Simulation summary

evGW0 gives SbTe2F6 (space group P-1) a calculated E<sub>gap</sub> of 2.39 eV.